Relaxed structures from a DFT study of an O vacancy near the interface of amorphous Al2O3 on β-Ga2O3(-201)

They can include metastable forms and reference structures, such as a clean host or a free molecule. Learned potentials proposed many of the starting structures, and made any amorphous part.

A reaction's end (Al48Ga60HO161, charge +1), relaxed in r2SCAN:
270
Lattice="10.5862 0 0 0.3246 10.5813 0 0 0 25.3893" pbc="T T T"
Al 0.461 9.94 0.02
Ga 5.964 8.69 0.116
Ga 3.655 6.675 0.201
Ga 9.868 2.256 0.325
Ga 7.827 0.143 0.408
Ga 1.677 4.238 0.449
O 5.426 6.93 0.81
O 3.365 4.875 0.896
O 7.596 9.085 1.045
O 0.953 2.68 1.099
O 0.378 5.505 1.08
O 8.395 6.114 1.097
O 4.765 9.942 1.107
O 9.585 0.474 1.18
O 3.859 1.873 1.206
O 6.107 4.093 1.228
O 6.641 1.462 1.275
O 8.708 3.395 1.335
O 2.595 7.694 1.285
O 10.476 8.496 1.317
O 1.841 10.432 1.317
Ga 6.626 5.915 1.827
Ga 4.295 3.598 1.939
Ga 2.032 1.583 2.238
Ga 8.702 8.075 2.208
Ga 3.2 9.271 2.173
Ga 1.027 7.197 2.257
Ga 5.062 0.751 2.421
Ga 7.247 2.894 2.522
Ga 9.384 4.938 2.462
Ga 10.834 10.116 2.63
O 2.759 3.216 3.123
O 7.098 7.338 3.099
O 9.86 6.715 3.244
O 3.309 0.392 3.292
O 5.458 2.569 3.324
O 7.624 4.66 3.336
H 4.768 5.43 3.424
O 2.047 6.037 3.431
O 4.271 8.18 3.414
O 1.477 8.836 3.411
O 0.617 1.074 3.497
O 10.511 3.908 3.536
O 9.253 9.458 3.468
O 6.458 10.236 3.502
O 8.323 1.762 3.591
Ga 3.738 6.518 4.017
Ga 5.977 8.508 4.013
Ga 1.653 4.353 4.063
Ga 7.783 0.104 4.176
Ga 10.002 2.258 4.173
Ga 9.741 6.888 5.136
Ga 3.18 0.525 5.163
Ga 5.356 2.654 5.213
Ga 7.55 4.778 5.215
Ga 1.363 8.966 5.262
O 4.894 0.953 5.691
O 7.07 3.078 5.716
O 9.263 5.199 5.696
O 0.84 7.28 5.727
O 3.059 9.431 5.739
O 4.204 3.864 5.924
O 1.48 4.488 5.92
O 6.381 5.971 5.92
O 3.633 6.628 5.899
O 8.588 8.065 5.931
O 5.852 8.706 5.886
O 7.675 0.268 6.002
O 2.047 1.728 5.952
O 9.859 2.397 6.003
O 10.773 10.181 5.976
Ga 0.493 1.142 7
Ga 8.093 2.035 7.023
Ga 2.663 3.262 6.98
Ga 10.277 4.149 6.991
Ga 4.836 5.393 6.962
Ga 1.881 6.246 6.971
Ga 7.037 7.496 6.961
Ga 4.08 8.362 6.959
Ga 9.22 9.594 6.997
Ga 6.245 10.488 6.978
O 9.306 0.785 8.007
O 6.528 1.458 7.991
O 0.908 2.908 7.993
O 8.713 3.586 7.998
O 3.091 5.026 7.987
O 0.331 5.668 7.991
O 5.27 7.13 7.975
O 2.508 7.792 7.962
O 7.448 9.234 7.987
O 4.703 9.902 7.968
O 1.539 0.066 8.206
O 3.72 2.191 8.186
O 5.888 4.32 8.192
O 8.079 6.422 8.192
O 10.264 8.523 8.207
Ga 3.231 0.514 8.769
Ga 5.391 2.654 8.798
Ga 7.564 4.769 8.811
Ga 9.764 6.854 8.799
Ga 1.367 8.971 8.785
Ga 9.192 0.915 9.871
Ga 0.785 3.048 9.862
Ga 2.975 5.155 9.866
Ga 5.168 7.258 9.852
Ga 7.344 9.368 9.86
O 0.309 1.356 10.398
O 2.493 3.466 10.393
O 4.674 5.584 10.421
O 6.865 7.682 10.41
O 9.04 9.806 10.406
O 5.855 0 10.597
O 3.118 0.644 10.622
O 8.03 2.123 10.619
O 10.207 4.248 10.617
O 1.818 6.348 10.65
O 3.998 8.449 10.604
O 1.248 9.098 10.636
O 5.289 2.779 10.652
O 7.465 4.899 10.669
O 9.66 6.994 10.657
Ga 1.349 0.285 11.634
Ga 6.478 1.534 11.644
Ga 4.638 9.989 11.622
Ga 3.528 2.416 11.666
Ga 8.663 3.663 11.657
Ga 5.694 4.536 11.713
Ga 0.254 5.77 11.683
Ga 7.886 6.637 11.715
Ga 2.451 7.877 11.66
Ga 10.08 8.741 11.671
O 1.982 1.815 12.636
O 10.701 10.293 12.628
O 4.731 1.176 12.708
O 6.927 3.302 12.731
O 4.122 3.963 12.662
O 6.318 6.074 12.701
O 8.522 8.181 12.662
O 2.875 9.616 12.663
O 7.518 0.452 12.827
O 9.713 2.585 12.824
O 1.298 4.682 12.842
O 9.115 5.418 12.769
O 0.683 7.539 12.778
O 5.68 8.915 12.821
O 3.46 6.849 12.938
Ga 9.214 0.909 13.351
Ga 0.819 3.008 13.393
Ga 7.361 9.359 13.414
Ga 2.962 5.157 13.458
Ga 5.155 7.279 13.467
Al 2.796 9.736 14.435
Al 4.671 1.213 14.515
Al 6.886 3.383 14.532
Al 9.141 5.494 14.597
Al 0.567 7.643 14.597
O 4.455 10.154 14.938
O 6.3 1.761 14.996
O 1.3 0.249 15.145
O 8.545 3.871 15.075
O 0.193 5.973 15.111
O 9.087 0.987 15.187
O 0.74 2.92 15.22
O 5.666 4.533 15.205
O 2.172 8.236 15.153
O 2.881 5.051 15.266
O 8.016 6.679 15.312
O 5.334 7.378 15.311
O 7.265 9.496 15.253
O 3.529 2.312 15.352
O 9.992 8.757 15.392
Al 6.435 6.073 15.918
Al 1.862 1.719 16.008
Al 7.31 0.673 16.111
Al 4.067 3.899 16.095
Al 9.645 2.731 16.212
Al 5.565 9.058 16.165
Al 10.504 10.355 16.171
Al 1.362 5.157 16.444
Al 8.466 8.295 16.42
Al 2.351 8.311 16.958
O 5.654 0.132 17.067
O 0.114 1.375 17.125
O 7.977 2.246 17.079
O 10.481 4.176 17.184
O 8.73 10.197 17.231
O 1.514 6.784 17.343
O 6.753 8.078 17.333
O 3.957 9.053 17.264
O 2.653 4.173 17.433
O 6.933 5.244 17.389
O 2.614 1.041 17.55
O 1.046 9.453 17.454
O 5.099 3.511 17.665
O 9.316 7.19 17.7
Al 4.103 0.148 17.922
Al 6.976 3.402 18.089
Al 1.087 0.424 18.28
Al 8.213 5.94 18.353
Al 3.817 4.11 18.722
Al 0.333 7.419 18.678
Al 7.796 0.545 18.806
Al 10.221 4.101 18.915
O 8.468 4.255 18.989
Al 6.634 8.269 19.104
O 6.627 1.919 19.184
O 10.717 5.74 19.554
O 2.115 7.903 19.63
O 4.377 0.443 19.68
O 4.186 5.551 19.674
O 7.485 6.801 19.716
O 4.934 8.331 19.723
O 7.547 9.633 19.703
O 9.144 0.681 19.889
O 0.467 2.871 19.865
O 10.308 8.576 19.923
O 1.173 0.173 19.954
O 3.504 2.941 20.015
Al 3.617 7.167 20.116
Al 5.225 2.065 20.298
Al 1.948 3.06 20.818
Al 1.24 9.101 20.838
Al 9.06 9.597 20.848
Al 4.416 9.704 20.795
Al 10.531 1.27 20.89
O 5.834 3.716 21.005
Al 5.04 5.293 21.347
Al 0.342 5.814 21.298
Al 7.995 6.485 21.382
O 1.674 4.648 21.684
O 9.254 5.232 21.843
O 4.093 6.856 21.813
O 2.917 9.422 21.771
O 8.647 8.022 21.922
O 10.609 10.233 21.92
O 5.407 1.482 22.01
O 1.58 1.824 21.963
O 0.922 7.311 22.004
O 6.421 6.235 22.081
O 5.536 9.314 22.105
O 9.497 2.197 22.237
O 8.151 10.527 22.323
Al 6.17 0.063 22.741
Al 5.633 3.147 22.789
O 4.311 4.418 22.801
Al 5.491 7.631 22.822
Al 8.91 3.73 22.884
Al 9.273 0.627 23.198
Al 2.66 4.748 23.175
O 7.224 3.721 23.533
Al 3.111 9.406 23.552
Al 1.747 1.714 23.68
Al 0.99 7.369 23.729
Al 8.629 8.286 23.664
O 6.92 7.948 24.012
O 3.07 0.526 24.1
O 2.095 3.397 24.183
O 2.197 6.116 24.242
O 9.879 7.036 24.234
O 4.274 8.148 24.209
O 1.537 8.946 24.271
O 0.246 1.022 24.364
O 9.797 4.114 24.401
O 9.418 9.716 24.408
O 5.305 2.44 24.452
O 6.219 10.498 24.508
O 8.26 1.648 24.669
Al 4.509 0.967 25.119
Al 6.88 2.875 25.17
Al 9.611 5.638 25.257

A reaction's end (Al48Ga60HO161, charge +1), relaxed in r2SCAN:
270
Lattice="10.5862 0 0 0.3246 10.5813 0 0 0 25.3893" pbc="T T T"
Al 0.453 9.963 0.035
Ga 3.581 6.701 0.145
Ga 5.911 8.793 0.053
Ga 7.825 0.178 0.447
Ga 9.86 2.297 0.357
Ga 1.773 4.188 0.522
O 5.371 6.989 0.64
O 3.409 4.912 0.922
O 8.459 6.166 1.049
O 7.568 9.1 1.026
O 0.966 2.674 1.122
O 6.356 4.138 1.115
O 0.412 5.485 1.088
O 4.736 9.899 1.126
O 9.573 0.496 1.198
O 3.795 1.828 1.23
O 6.61 1.486 1.278
O 2.566 7.705 1.271
O 10.464 8.494 1.319
O 1.817 10.415 1.329
Ga 6.636 5.969 1.384
O 8.853 3.411 1.541
Ga 2.087 1.58 2.221
Ga 8.709 8.085 2.166
Ga 3.208 9.251 2.18
Ga 1.041 7.211 2.284
Ga 5.008 0.818 2.377
Ga 7.239 2.913 2.458
Ga 9.508 4.945 2.471
Ga 4.22 4.173 2.561
Ga 10.837 10.128 2.645
O 7.062 7.23 2.999
O 2.703 3.215 3.224
O 3.308 0.364 3.318
O 5.486 2.697 3.336
O 9.863 6.72 3.257
O 4.271 8.068 3.386
O 1.469 8.831 3.419
O 9.219 9.468 3.444
O 0.614 1.082 3.498
O 7.729 4.824 3.536
H 7.389 5.796 3.47
O 2.011 6.033 3.463
O 6.419 10.232 3.461
O 8.268 1.796 3.621
O 10.5 3.923 3.653
Ga 3.833 6.328 3.94
Ga 5.956 8.482 3.956
Ga 7.737 0.109 4.157
Ga 9.983 2.239 4.178
Ga 1.617 4.369 4.157
Ga 3.212 0.512 5.176
Ga 5.406 2.639 5.227
Ga 9.793 6.865 5.156
Ga 1.409 8.933 5.267
Ga 7.661 4.698 5.464
O 4.937 0.937 5.682
O 3.101 9.408 5.731
O 7.116 3.011 5.777
O 9.362 5.195 5.804
O 0.88 7.256 5.757
O 5.89 8.666 5.847
O 3.687 6.574 5.876
O 8.618 8.03 5.927
O 7.701 0.229 5.997
O 2.086 1.704 5.985
O 9.888 2.361 6.025
O 4.249 3.824 5.964
O 1.521 4.471 6.002
O 6.436 5.93 5.95
O 10.811 10.145 5.982
Ga 4.121 8.32 6.92
Ga 0.529 1.107 7.002
Ga 2.712 3.227 7.017
Ga 4.861 5.374 6.977
Ga 1.93 6.219 6.994
Ga 7.066 7.48 6.967
Ga 9.254 9.557 6.985
Ga 6.278 10.463 6.972
Ga 8.144 1.977 7.063
Ga 10.349 4.117 7.067
O 4.737 9.869 7.947
O 9.34 0.743 8.022
O 6.566 1.413 8.017
O 0.944 2.868 8.029
O 8.737 3.568 8.011
O 3.139 5.001 8.014
O 5.305 7.113 7.975
O 2.556 7.77 7.96
O 7.475 9.202 7.981
O 0.396 5.645 8.062
O 1.572 0.035 8.214
O 3.762 2.154 8.21
O 5.929 4.293 8.204
O 8.112 6.397 8.203
O 10.293 8.496 8.21
Ga 3.269 0.471 8.772
Ga 5.434 2.624 8.808
Ga 7.594 4.752 8.842
Ga 9.797 6.831 8.813
Ga 1.401 8.939 8.785
Ga 9.212 0.89 9.886
Ga 0.808 3.025 9.895
Ga 2.997 5.141 9.885
Ga 5.184 7.247 9.851
Ga 7.359 9.35 9.855
O 0.326 1.332 10.414
O 2.516 3.45 10.409
O 4.697 5.574 10.431
O 6.88 7.667 10.415
O 9.052 9.784 10.412
O 3.136 0.623 10.625
O 8.051 2.107 10.624
O 10.223 4.229 10.631
O 4.013 8.436 10.604
O 1.264 9.077 10.636
O 6.196 10.565 10.595
O 5.313 2.765 10.661
O 7.484 4.886 10.689
O 1.837 6.332 10.664
O 9.675 6.978 10.67
Ga 1.367 0.264 11.639
Ga 6.495 1.518 11.646
Ga 4.654 9.975 11.624
Ga 3.548 2.398 11.672
Ga 8.679 3.648 11.672
Ga 5.71 4.523 11.723
Ga 0.268 5.758 11.694
Ga 7.899 6.625 11.725
Ga 2.465 7.865 11.664
Ga 10.094 8.723 11.675
O 1.998 1.799 12.641
O 10.714 10.275 12.633
O 4.746 1.161 12.709
O 6.942 3.287 12.736
O 4.138 3.95 12.669
O 6.333 6.062 12.713
O 8.536 8.166 12.672
O 2.886 9.6 12.667
O 7.532 0.438 12.828
O 9.728 2.568 12.833
O 1.312 4.668 12.847
O 9.127 5.404 12.777
O 0.693 7.525 12.784
O 5.693 8.904 12.823
O 3.473 6.838 12.939
Ga 9.228 0.892 13.355
Ga 0.835 2.993 13.397
Ga 7.373 9.347 13.415
Ga 2.976 5.146 13.459
Ga 5.165 7.269 13.466
Al 2.795 9.732 14.438
Al 4.673 1.207 14.514
Al 6.889 3.375 14.534
Al 9.141 5.487 14.603
Al 0.565 7.639 14.6
O 4.456 10.149 14.936
O 6.301 1.754 14.995
O 1.298 0.25 15.141
O 8.544 3.866 15.08
O 0.191 5.97 15.111
O 9.083 0.984 15.188
O 0.743 2.925 15.224
O 5.667 4.523 15.203
O 2.168 8.235 15.156
O 3.529 2.308 15.347
O 2.885 5.053 15.266
O 8.012 6.673 15.312
O 5.332 7.372 15.31
O 7.265 9.49 15.252
O 9.987 8.755 15.392
Al 6.43 6.065 15.91
Al 1.86 1.72 16.004
Al 7.309 0.67 16.108
Al 4.062 3.896 16.092
Al 9.64 2.731 16.216
Al 5.561 9.053 16.16
Al 10.495 10.354 16.173
Al 1.353 5.154 16.439
Al 8.456 8.296 16.416
Al 2.342 8.309 16.962
O 5.65 0.131 17.061
O 0.104 1.377 17.122
O 7.97 2.245 17.084
O 10.464 4.18 17.181
O 8.724 10.199 17.231
O 1.5 6.783 17.34
O 6.746 8.083 17.331
O 3.949 9.054 17.253
O 2.631 4.163 17.423
O 6.917 5.249 17.39
O 2.606 1.041 17.541
O 1.036 9.456 17.451
O 5.081 3.518 17.665
O 9.3 7.196 17.698
Al 4.095 0.15 17.904
Al 6.963 3.412 18.088
Al 1.079 0.431 18.273
Al 8.191 5.954 18.356
Al 3.793 4.123 18.714
Al 0.315 7.436 18.668
Al 7.779 0.561 18.798
Al 10.199 4.119 18.909
O 8.448 4.269 18.991
Al 6.62 8.287 19.099
O 6.609 1.931 19.175
O 10.693 5.759 19.549
O 4.152 5.576 19.647
O 2.095 7.935 19.599
O 4.355 0.463 19.656
O 7.464 6.817 19.718
O 4.916 8.356 19.699
O 7.529 9.651 19.701
O 1.143 0.199 19.949
O 9.114 0.701 19.897
O 0.435 2.89 19.863
O 10.286 8.6 19.909
O 3.466 2.956 20.004
Al 3.595 7.195 20.084
Al 5.193 2.082 20.268
Al 1.915 3.083 20.811
Al 1.219 9.124 20.82
Al 9.04 9.618 20.844
Al 4.398 9.728 20.772
Al 10.502 1.293 20.887
O 5.789 3.746 20.963
Al 5.009 5.327 21.322
Al 0.311 5.838 21.291
Al 7.969 6.507 21.387
O 1.635 4.668 21.682
O 2.895 9.455 21.741
O 4.072 6.891 21.777
O 9.229 5.254 21.851
O 8.636 8.043 21.915
O 10.584 10.252 21.92
O 5.377 1.505 21.977
O 1.54 1.855 21.961
O 0.911 7.341 21.971
O 6.391 6.26 22.081
O 5.526 9.345 22.07
O 9.467 2.213 22.242
O 8.124 10.546 22.35
Al 6.133 0.096 22.736
Al 5.577 3.17 22.74
O 4.269 4.448 22.763
Al 5.457 7.671 22.797
Al 8.87 3.742 22.881
Al 9.258 0.647 23.206
Al 2.625 4.768 23.166
O 7.171 3.719 23.473
Al 3.074 9.46 23.52
Al 1.697 1.756 23.678
Al 0.984 7.417 23.693
Al 8.614 8.329 23.654
O 6.899 8.007 23.986
O 3.012 0.57 24.075
O 4.23 8.211 24.149
O 2.063 3.431 24.19
O 2.188 6.161 24.207
O 9.887 7.064 24.209
O 1.51 8.989 24.251
O 0.207 1.059 24.375
O 5.223 2.485 24.409
O 9.726 4.109 24.425
O 9.4 9.751 24.423
O 6.131 10.559 24.498
O 8.227 1.713 24.725
Al 4.416 1.047 25.113
Al 6.788 2.901 25.104
Al 9.683 5.659 25.236

A reaction's end (Al48Ga60HO161, charge +1), relaxed in HSE06:
270
Lattice="10.5862 0 0 0.3246 10.5813 0 0 0 25.3893" pbc="T T T"
Al 0.463 9.943 0.017
Ga 5.962 8.698 0.103
Ga 3.649 6.68 0.199
Ga 9.864 2.26 0.325
Ga 7.834 0.147 0.41
Ga 1.673 4.241 0.443
O 5.424 6.936 0.792
O 3.359 4.877 0.889
O 7.596 9.091 1.032
O 0.955 2.68 1.086
O 0.375 5.505 1.073
O 8.396 6.112 1.094
O 4.764 9.948 1.104
O 9.587 0.477 1.173
O 3.861 1.873 1.203
O 6.103 4.098 1.231
O 6.641 1.471 1.264
O 8.713 3.398 1.339
O 2.594 7.697 1.29
O 10.474 8.502 1.323
O 1.837 10.433 1.321
Ga 6.625 5.925 1.807
Ga 4.291 3.598 1.927
Ga 2.023 1.589 2.239
Ga 8.698 8.086 2.207
Ga 3.199 9.278 2.167
Ga 1.024 7.207 2.261
Ga 5.055 0.758 2.416
Ga 7.244 2.904 2.514
Ga 9.379 4.943 2.459
Ga 10.831 10.119 2.626
O 2.752 3.225 3.109
O 7.089 7.347 3.08
O 9.854 6.721 3.243
O 3.303 0.4 3.29
O 5.455 2.571 3.318
O 7.625 4.663 3.335
H 4.764 5.438 3.432
O 2.043 6.042 3.431
O 4.267 8.187 3.413
O 1.467 8.842 3.415
O 0.602 1.083 3.486
O 10.509 3.913 3.533
O 9.242 9.474 3.456
O 6.454 10.241 3.496
O 8.315 1.771 3.591
Ga 3.729 6.529 4.02
Ga 5.973 8.514 4.005
Ga 1.649 4.358 4.058
Ga 7.774 0.115 4.173
Ga 9.993 2.267 4.17
Ga 9.744 6.883 5.137
Ga 3.182 0.521 5.163
Ga 5.357 2.653 5.209
Ga 7.551 4.776 5.213
Ga 1.363 8.964 5.265
O 4.894 0.954 5.685
O 7.068 3.079 5.713
O 9.263 5.197 5.692
O 0.841 7.279 5.725
O 3.059 9.429 5.735
O 4.211 3.857 5.936
O 1.485 4.484 5.917
O 6.388 5.964 5.933
O 3.634 6.627 5.901
O 8.595 8.059 5.94
O 5.857 8.701 5.88
O 7.675 0.265 6
O 2.052 1.719 5.961
O 9.86 2.394 6.001
O 10.777 10.176 5.987
Ga 0.492 1.141 7
Ga 8.091 2.037 7.024
Ga 2.663 3.261 6.979
Ga 10.276 4.148 6.991
Ga 4.837 5.392 6.964
Ga 1.881 6.245 6.973
Ga 7.038 7.496 6.96
Ga 4.078 8.362 6.96
Ga 9.219 9.593 6.998
Ga 6.245 10.489 6.977
O 9.301 0.788 8.008
O 6.521 1.464 7.981
O 0.905 2.911 7.993
O 8.706 3.592 7.989
O 3.088 5.029 7.989
O 0.324 5.673 7.981
O 5.267 7.134 7.977
O 2.501 7.799 7.955
O 7.445 9.237 7.987
O 4.697 9.909 7.956
O 1.537 0.066 8.211
O 3.718 2.192 8.193
O 5.887 4.32 8.2
O 8.078 6.423 8.198
O 10.262 8.524 8.212
Ga 3.229 0.515 8.769
Ga 5.388 2.655 8.799
Ga 7.562 4.772 8.812
Ga 9.762 6.856 8.8
Ga 1.364 8.973 8.787
Ga 9.196 0.909 9.874
Ga 0.79 3.041 9.864
Ga 2.98 5.149 9.87
Ga 5.173 7.251 9.856
Ga 7.348 9.361 9.862
O 0.311 1.351 10.396
O 2.495 3.461 10.393
O 4.678 5.579 10.42
O 6.868 7.678 10.41
O 9.042 9.802 10.404
O 3.124 0.634 10.623
O 8.037 2.111 10.633
O 10.216 4.237 10.63
O 4.007 8.437 10.62
O 1.255 9.089 10.638
O 6.187 10.57 10.611
O 5.294 2.769 10.654
O 7.473 4.892 10.671
O 1.828 6.337 10.667
O 9.668 6.987 10.659
Ga 1.351 0.28 11.636
Ga 6.48 1.527 11.649
Ga 4.641 9.983 11.627
Ga 3.531 2.411 11.67
Ga 8.665 3.656 11.659
Ga 5.697 4.531 11.717
Ga 0.257 5.764 11.688
Ga 7.889 6.632 11.718
Ga 2.455 7.872 11.667
Ga 10.083 8.737 11.674
O 1.979 1.815 12.628
O 10.697 10.295 12.619
O 4.731 1.175 12.715
O 6.928 3.301 12.736
O 4.12 3.965 12.654
O 6.316 6.075 12.694
O 8.518 8.182 12.655
O 2.875 9.613 12.667
O 7.519 0.448 12.836
O 9.713 2.58 12.831
O 9.118 5.418 12.773
O 0.682 7.539 12.786
O 5.682 8.913 12.832
O 1.297 4.678 12.852
O 3.463 6.844 12.951
Ga 9.214 0.906 13.354
Ga 0.818 3.002 13.394
Ga 7.362 9.357 13.417
Ga 2.962 5.152 13.461
Ga 5.158 7.276 13.469
Al 2.799 9.731 14.438
Al 4.674 1.209 14.522
Al 6.891 3.379 14.537
Al 9.147 5.491 14.6
Al 0.566 7.643 14.603
O 4.455 10.152 14.942
O 6.303 1.758 15
O 1.302 0.24 15.148
O 8.55 3.871 15.076
O 0.196 5.975 15.116
O 9.09 0.98 15.189
O 0.74 2.901 15.218
O 5.672 4.528 15.212
O 2.169 8.236 15.158
O 2.881 5.037 15.266
O 8.024 6.674 15.318
O 5.349 7.374 15.311
O 7.27 9.492 15.257
O 3.533 2.306 15.363
O 9.992 8.755 15.402
Al 6.444 6.068 15.917
Al 1.862 1.707 16.007
Al 7.315 0.671 16.113
Al 4.068 3.895 16.106
Al 9.651 2.726 16.211
Al 5.572 9.054 16.167
Al 10.505 10.354 16.174
Al 1.373 5.16 16.45
Al 8.466 8.294 16.425
Al 2.348 8.315 16.961
O 5.652 0.125 17.065
O 0.116 1.369 17.124
O 7.98 2.25 17.071
O 10.498 4.169 17.183
O 8.726 10.203 17.237
O 1.513 6.789 17.347
O 6.759 8.077 17.337
O 3.958 9.048 17.262
O 2.671 4.191 17.44
O 6.934 5.246 17.39
O 2.613 1.032 17.548
O 1.045 9.454 17.456
O 5.104 3.517 17.673
O 9.315 7.192 17.706
Al 4.102 0.141 17.916
Al 6.982 3.403 18.081
Al 1.087 0.422 18.278
Al 8.21 5.944 18.352
Al 3.827 4.119 18.732
Al 0.332 7.416 18.681
Al 7.794 0.54 18.811
Al 10.223 4.105 18.91
O 8.472 4.259 18.975
Al 6.638 8.268 19.106
O 6.632 1.921 19.178
O 10.713 5.742 19.556
O 2.121 7.907 19.631
O 4.377 0.444 19.673
O 4.186 5.557 19.685
O 7.484 6.8 19.717
O 4.938 8.335 19.722
O 7.551 9.63 19.706
O 9.137 0.677 19.897
O 0.461 2.876 19.866
O 10.316 8.577 19.922
O 1.167 0.179 19.952
O 3.5 2.945 20.015
Al 3.62 7.174 20.122
Al 5.227 2.068 20.292
Al 1.942 3.062 20.814
Al 1.244 9.107 20.828
Al 9.067 9.595 20.848
Al 4.418 9.707 20.789
Al 10.525 1.272 20.891
O 5.825 3.717 21.005
Al 0.335 5.811 21.299
Al 5.037 5.296 21.352
Al 7.994 6.483 21.382
O 1.67 4.648 21.68
O 9.248 5.227 21.841
O 4.099 6.862 21.814
O 2.919 9.425 21.763
O 8.653 8.016 21.915
O 10.609 10.233 21.917
O 5.419 1.482 22
O 1.572 1.829 21.96
O 0.922 7.301 22.005
O 6.419 6.238 22.081
O 5.532 9.321 22.1
O 9.49 2.193 22.239
O 8.154 10.51 22.335
Al 6.171 0.062 22.74
Al 5.627 3.145 22.783
O 4.305 4.418 22.798
Al 5.492 7.64 22.816
Al 8.903 3.725 22.887
Al 9.277 0.624 23.198
Al 2.655 4.752 23.168
O 7.218 3.708 23.53
Al 3.111 9.409 23.543
Al 1.74 1.72 23.675
Al 0.988 7.372 23.726
Al 8.63 8.3 23.651
O 6.921 7.963 23.999
O 3.063 0.53 24.093
O 2.083 3.404 24.174
O 2.2 6.12 24.237
O 9.877 7.042 24.231
O 4.274 8.156 24.202
O 1.54 8.947 24.268
O 0.244 1.024 24.362
O 5.298 2.438 24.445
O 9.783 4.119 24.401
O 9.426 9.718 24.408
O 6.207 10.501 24.502
O 8.261 1.647 24.669
Al 4.503 0.966 25.114
Al 6.872 2.858 25.161
Al 9.609 5.643 25.253
